Calculated properties

formula & space group & case & functional & remark & result \\
\hline
Cr4Ru & I4/m, No. 87 & - & r2SCAN+SOC & - & magnetic anisotropy energy density -2.16 MJ/m³; E_MAE -0.22 meV per magnetic atom \\
MgCd7Te8 & F-43m, No. 216 & Cd_i defect & r2SCAN+rVV10 with HSE06 band edges & further charges may be stable & (2+/0) transition level above the valence band 1.43 eV; (2+/0) transition level below the conduction band 0.33 eV \\